a free-standing (100) film of 6 cation layers cut from polar orthorhombic (Pca21) ZrO2, polar axis c, 1×2 cell, bare, doped with 1 Ti for Zr per 51 Å² cell, dopants in the second cation layer by one-shot HSE06 on r2SCAN+rVV10 orbitals and geometries (remark: not checked against measurements; the doped film is only metastable) -> E_sol (from rutile TiO2, releasing m-ZrO2) 0.097 eV per Ti